## Sr$_4$SeS$_3$ (C2/m, monoclinic)
r2SCAN+rVV10 results
square root of the a-axis mean-square displacement of S at 298 K: 0.093 Å
root-mean-square displacement of sulfur atoms along b at 298 K: 0.092 Å
r.m.s. amplitude of thermal vibration of S along the c-axis at T = 298 K: 0.093 Å

## Ca$_6$GeO$_8$ (Fm-3m, cubic), temperature: 600 K
r2SCAN results
phononic part of the thermal conductivity: 4.4 W/(m·K)
κ$_L$ (isotopically pure): 4.4 W/(m·K)
phonon thermal conductivity κ$_{ph}$ in grains of size 100 nm: 3.3 W/(m·K)
lattice contribution to the thermal diffusivity: 1.5 mm²/s
constant-volume heat capacity: 2.83 MJ/(m³ K)
anharmonic phonon linewidth as a percentage of phonon frequency (weighted by heat capacity): 4.6